Simulation summary

the cesium potassium palladium oxide CsKPdO2 (space group C2/m) was studied in DFT (PBEsol), where its Voigt–Reuss–Hill shear modulus equals 19.53 GPa, its polycrystalline Young's modulus (Hill) equals 52.09 GPa, its ν_VRH equals 0.334, its aggregate compressional wave velocity VP equals 3.690 km/s and its transverse wave speed cT in a polycrystalline solid equals 1.845 km/s.
Within rVV10, FSe2 (space group C2/m) is found to have a Voigt–Reuss–Hill shear modulus of 18.20 GPa, a polycrystalline Young's modulus (Hill) of 48.55 GPa and a ν_VRH of 0.334.
the Ta-Nb-Bi compound Ta4NbBi (space group Amm2) was studied in SevenNet-l3i5 (machine-learned potential) (remark: doubtful: it relaxed to a cell whose proportions differ from the given one's by over 8%), where its Voigt–Reuss–Hill shear modulus equals 18.49 GPa, its polycrystalline Young's modulus (Hill) equals 53.52 GPa, its maximum phonon frequency at Γ (simulation cell) equals 161.5 cm-1, its E_mix (ref. Nb5Bi and Ta5Bi, both Cmmm) equals 11.02 meV atom⁻¹, its ν_VRH equals 0.447 and its aggregate compressional wave velocity VP equals 3.626 km/s.
Cd2Hg4SSe2Te3 (space group P1) was studied in DFT (PBEsol), where its Voigt–Reuss–Hill shear modulus equals 13.85 GPa, its polycrystalline Young's modulus (Hill) equals 37.82 GPa, its maximum phonon frequency at Γ (simulation cell) equals 251.2 cm-1, its E_mix (ref. CdHg2S2Se and CdHg2Te2Se, both Cmc21) equals 7.384 meV atom⁻¹, its ν_VRH equals 0.366 and its aggregate compressional wave velocity VP equals 3.011 km/s.
N3O2SSc6 (space group C2/m) was studied in MACE-MPA-0 (machine-learned potential), where its Voigt–Reuss–Hill shear modulus equals 125.3 GPa, its polycrystalline Young's modulus (Hill) equals 303.5 GPa, its maximum phonon frequency at Γ (simulation cell) equals 516.3 cm-1, its E_mix (ref. Sc2NO and Sc2NS, both R-3m) equals 64.67 meV atom⁻¹, its ν_VRH equals 0.211 and its aggregate compressional wave velocity VP equals 8.963 km/s.
Within MACE-MPA-0+D3(BJ) (machine-learned potential), ClCsO6Pd (space group P312) is found to have a Voigt–Reuss–Hill shear modulus of 13.86 GPa, a polycrystalline Young's modulus (Hill) of 37.97 GPa, an elastic stiffness coefficient c11 of 106.6 GPa, an elastic stiffness coefficient c12 of 64.47 GPa, an elastic stiffness coefficient c13 of 18.33 GPa and an elastic stiffness coefficient c33 of 60.46 GPa.
Hf2Ti2Se5S3 (space group P1) was studied in rVV10, where its Voigt–Reuss–Hill shear modulus equals 23.00 GPa, its polycrystalline Young's modulus (Hill) equals 57.15 GPa, its maximum phonon frequency at Γ (simulation cell) equals 309.9 cm-1, its E_mix (ref. HfTiS4 and HfTiSe4, both C2/c) equals 3.273 meV atom⁻¹ and its ν_VRH equals 0.242.
CsY2TlS4 (space group P-6m2) was studied in rVV10+SOC, where its Voigt–Reuss–Hill shear modulus equals 25.91 GPa, its polycrystalline Young's modulus (Hill) equals 65.82 GPa, its elastic stiffness coefficient c11 equals 82.49 GPa, its elastic stiffness coefficient c12 equals 29.78 GPa and its elastic stiffness coefficient c13 equals 29.44 GPa.
the mercury zinc telluride HgZn2Te3 (space group P3m1) was studied in PET-OMAD-S (machine-learned potential), where its Voigt–Reuss–Hill shear modulus equals 17.51 GPa, its polycrystalline Young's modulus (Hill) equals 46.59 GPa, its elastic stiffness coefficient c11 equals 71.71 GPa, its elastic stiffness coefficient c12 equals 32.39 GPa, its elastic stiffness coefficient c13 equals 30.30 GPa and its elastic stiffness coefficient c33 equals 83.06 GPa.
AcBLi2S2Se2 (space group Fmm2) was studied in PET-OMat-S+D3(BJ) (machine-learned potential), where its Voigt–Reuss–Hill shear modulus equals 30.42 GPa, its polycrystalline Young's modulus (Hill) equals 78.53 GPa, its maximum phonon frequency at Γ (simulation cell) equals 658.0 cm-1, its E_mix (ref. Li2AcBS4 and Li2AcBSe4, both I-42m) equals 0.020 meV atom⁻¹, its ν_VRH equals 0.291 and its aggregate compressional wave velocity VP equals 4.492 km/s.
Mn2OsAl3 (space group P4/mmm) was studied in hybrid DFT (HSE06) (remark: doubtful), where its Voigt–Reuss–Hill shear modulus equals 90.53 GPa, its polycrystalline Young's modulus (Hill) equals 216.6 GPa, its elastic stiffness coefficient c11 equals 223.9 GPa, its elastic stiffness coefficient c12 equals 90.50 GPa, its elastic stiffness coefficient c13 equals 79.59 GPa and its elastic stiffness coefficient c33 equals 148.8 GPa.
the strontium palladium silicide SrPdSi3 (space group I4mm) was studied in PET-OMAD-S (machine-learned potential), where its Voigt–Reuss–Hill shear modulus equals 42.79 GPa, its polycrystalline Young's modulus (Hill) equals 110.8 GPa, its elastic stiffness coefficient c11 equals 129.6 GPa, its elastic stiffness coefficient c12 equals 72.48 GPa, its elastic stiffness coefficient c13 equals 64.79 GPa and its elastic stiffness coefficient c33 equals 143.8 GPa.
H2SSr2 (space group P-3m1) was studied in PET-OMAD-S (machine-learned potential), where its Voigt–Reuss–Hill shear modulus equals 26.63 GPa, its polycrystalline Young's modulus (Hill) equals 65.57 GPa, its elastic stiffness coefficient c11 equals 74.00 GPa, its elastic stiffness coefficient c12 equals 20.83 GPa, its elastic stiffness coefficient c13 equals 25.35 GPa and its elastic stiffness coefficient c33 equals 75.20 GPa.
Within DFT (PBEsol), the niobium osmium phosphide NbOsP (space group F-43m) is found to have a Voigt–Reuss–Hill shear modulus of 75.33 GPa, a polycrystalline Young's modulus (Hill) of 203.8 GPa, an elastic stiffness coefficient c11 of 305.6 GPa, an elastic stiffness coefficient c12 of 193.2 GPa, an elastic stiffness coefficient c44 of 91.68 GPa and a ν_VRH of 0.353.
Within MACE-MPA-0 (machine-learned potential), the tungsten aluminum antimonide W2AlSb3 (space group P-4m2) (remark: doubtful: the cell is unstable against strain in DFT) is found to have a Voigt–Reuss–Hill shear modulus of 37.89 GPa, a polycrystalline Young's modulus (Hill) of 104.5 GPa, an elastic stiffness coefficient c11 of 174.2 GPa, an elastic stiffness coefficient c12 of 165.7 GPa, an elastic stiffness coefficient c13 of 100.9 GPa and an elastic stiffness coefficient c33 of 219.5 GPa.
the calcium indium arsenide CaIn2As2 (space group R-3m) was studied in PET-OMAD-S (machine-learned potential), where its Voigt–Reuss–Hill shear modulus equals 28.40 GPa, its polycrystalline Young's modulus (Hill) equals 71.38 GPa, its elastic stiffness coefficient c11 equals 96.21 GPa, its elastic stiffness coefficient c12 equals 25.02 GPa, its elastic stiffness coefficient c13 equals 27.70 GPa and its elastic stiffness coefficient c33 equals 87.16 GPa.
the barium strontium calcium phosphide BaSrCa4P4 (space group C2/m) was studied in PET-OMat-S+D3(BJ) (machine-learned potential), where its Voigt–Reuss–Hill shear modulus equals 23.99 GPa, its polycrystalline Young's modulus (Hill) equals 60.40 GPa, its maximum phonon frequency at Γ (simulation cell) equals 273.5 cm-1, its E_mix (ref. BaCa2P2 and SrCa2P2, both P-3m1) equals 7.251 meV atom⁻¹, its ν_VRH equals 0.259 and its aggregate compressional wave velocity VP equals 5.017 km/s.
Within PET-OMat-S+D3(BJ) (machine-learned potential), Br2ClI3Li6 (space group P1) is found to have a Voigt–Reuss–Hill shear modulus of 6.10 GPa, a polycrystalline Young's modulus (Hill) of 16.67 GPa, a maximum phonon frequency at Γ (simulation cell) of 381.1 cm-1, an E_mix (ref. Li3BrI2 and Li3BrCl2, both Imm2) of 6.302 meV atom⁻¹, a ν_VRH of 0.366 and an aggregate compressional wave velocity VP of 2.985 km/s.
Within PET-MAD-S 1.6 (machine-learned potential), Rb2Cs2Zn4AsP3 (space group Cm) is found to have a Voigt–Reuss–Hill shear modulus of 26.93 GPa, a polycrystalline Young's modulus (Hill) of 65.11 GPa, a maximum phonon frequency at Γ (simulation cell) of 328.4 cm-1, an E_mix (ref. RbCsZn2P2 and RbCsZn2As2, both P-3m1) of 3.420 meV atom⁻¹, a ν_VRH of 0.209 and an aggregate compressional wave velocity VP of 4.103 km/s.
Within DFT (PBEsol), the Ba-Sr-Mg compound BaSr2Mg (space group Fm-3m) is found to have a Voigt–Reuss–Hill shear modulus of 9.65 GPa, a polycrystalline Young's modulus (Hill) of 23.62 GPa, an elastic stiffness coefficient c11 of 20.68 GPa, an elastic stiffness coefficient c12 of 11.05 GPa, an elastic stiffness coefficient c44 of 15.31 GPa and a free-carrier plasma energy averaged over all directions of 2.344 eV.
Within PET-OMat-S (machine-learned potential), AlIn2NSb2 (space group P3m1) is found to have a Voigt–Reuss–Hill shear modulus of 14.60 GPa, a polycrystalline Young's modulus (Hill) of 39.66 GPa, an elastic stiffness coefficient c11 of 60.21 GPa, an elastic stiffness coefficient c12 of 38.45 GPa, an elastic stiffness coefficient c13 of 32.37 GPa and an elastic stiffness coefficient c33 of 98.41 GPa.
SrWO4 (space group P2/c) was studied in DFT (PBEsol), where its Voigt–Reuss–Hill shear modulus equals 39.26 GPa, its polycrystalline Young's modulus (Hill) equals 102.3 GPa, its total energy with respect to the I41/a structure equals 35.57 meV atom⁻¹, its ν_VRH equals 0.302 and its aggregate compressional wave velocity VP equals 4.547 km/s.
Within PET-OMat-S (machine-learned potential), CuAgCdSiTe4 (space group I-4) is found to have a Voigt–Reuss–Hill shear modulus of 16.58 GPa, a polycrystalline Young's modulus (Hill) of 44.03 GPa, an elastic stiffness coefficient c11 of 57.15 GPa, an elastic stiffness coefficient c12 of 36.25 GPa, an elastic stiffness coefficient c13 of 35.48 GPa and an elastic stiffness coefficient c33 of 54.16 GPa.
Within MACE-MPA-0 (machine-learned potential), the Ag-Au-Cu compound AgAu2Cu9 (space group P-3m1) is found to have a Voigt–Reuss–Hill shear modulus of 45.39 GPa, a polycrystalline Young's modulus (Hill) of 121.9 GPa, an elastic stiffness coefficient c11 of 205.9 GPa, an elastic stiffness coefficient c12 of 98.38 GPa, an elastic stiffness coefficient c13 of 83.56 GPa and an elastic stiffness coefficient c33 of 218.9 GPa.
BaIO6RbSr (space group R3) was studied in DFT (r2SCAN), where its Voigt–Reuss–Hill shear modulus equals 24.00 GPa, its polycrystalline Young's modulus (Hill) equals 61.87 GPa, its elastic stiffness coefficient c11 equals 81.98 GPa, its elastic stiffness coefficient c12 equals 19.47 GPa and its elastic stiffness coefficient c13 equals 34.95 GPa.
Within DFT (PBEsol), Cu2FeS4Si (space group I-42m) (remark: not the ground state) is found to have a Voigt–Reuss–Hill shear modulus of 33.02 GPa, a polycrystalline Young's modulus (Hill) of 88.59 GPa, an elastic stiffness coefficient c11 of 118.8 GPa, an elastic stiffness coefficient c12 of 85.78 GPa, an elastic stiffness coefficient c13 of 76.60 GPa and an elastic stiffness coefficient c33 of 122.3 GPa.
Within PET-OMAD-S (machine-learned potential), CuP3Si2 (space group Imm2) is found to have a Voigt–Reuss–Hill shear modulus of 50.16 GPa, a polycrystalline Young's modulus (Hill) of 129.2 GPa, a ν_VRH of 0.288, an aggregate compressional wave velocity VP of 7.115 km/s, a transverse wave speed cT in a polycrystalline solid of 3.882 km/s and a Debye temperature derived from elastic moduli of 494.8 K.
CGe2Si4Sn (space group Cm) was studied in DFT (PBEsol), where its Voigt–Reuss–Hill shear modulus equals 48.74 GPa, its polycrystalline Young's modulus (Hill) equals 123.9 GPa, its maximum phonon frequency at Γ (simulation cell) equals 718.8 cm-1, its E_mix (ref. SnSi6C and SnGe6C, both Cm) equals 7.156 meV atom⁻¹, its ν_VRH equals 0.271 and its theoretical Vickers hardness (Hv, empirical model) equals 7.360 GPa.
ZnAgGaTe3 (space group Cm) was studied in DFT (PBEsol), where its Voigt–Reuss–Hill shear modulus equals 19.41 GPa, its polycrystalline Young's modulus (Hill) equals 51.42 GPa, its ν_VRH equals 0.324, its aggregate compressional wave velocity VP equals 3.550 km/s, its transverse wave speed cT in a polycrystalline solid equals 1.810 km/s and its Debye temperature derived from elastic moduli equals 196.0 K.
Within DFT (PBEsol), As3In7P2Sb2 (space group R3m) is found to have a Voigt–Reuss–Hill shear modulus of 23.98 GPa, a polycrystalline Young's modulus (Hill) of 62.54 GPa, an elastic stiffness coefficient c11 of 88.68 GPa, an elastic stiffness coefficient c12 of 38.43 GPa, an elastic stiffness coefficient c13 of 31.35 GPa and an elastic stiffness coefficient c33 of 99.21 GPa.
CuAgHgSnSe4 (space group I-4) was studied in DFT (LDA), where its Voigt–Reuss–Hill shear modulus equals 18.53 GPa, its polycrystalline Young's modulus (Hill) equals 50.64 GPa, its maximum phonon frequency at Γ (simulation cell) equals 225.3 cm-1, its E_mix (ref. Cu2HgSnSe4 and Ag2HgSnSe4, both I-42m) equals -3.347 meV atom⁻¹, its ν_VRH equals 0.367 and its aggregate compressional wave velocity VP equals 3.628 km/s.
Within PET-OMat-S (machine-learned potential), the La-Y-In compound LaY2In3 (space group P4/mmm) is found to have a Voigt–Reuss–Hill shear modulus of 17.49 GPa, a polycrystalline Young's modulus (Hill) of 47.37 GPa, an elastic stiffness coefficient c11 of 57.50 GPa, an elastic stiffness coefficient c12 of 52.91 GPa, an elastic stiffness coefficient c13 of 50.96 GPa and an elastic stiffness coefficient c33 of 64.44 GPa.